Calculated properties

Ge2ZrSiO6 (space group Pmm2, no. 25) by r2SCAN => formation energy from the elements -2.15 eV per atom
MoZrN2 (space group C2/m, no. 12) by LDA (remark: doubtful: it includes the strain energy of another functional's geometry) => formation energy from the elements -1.52 eV per atom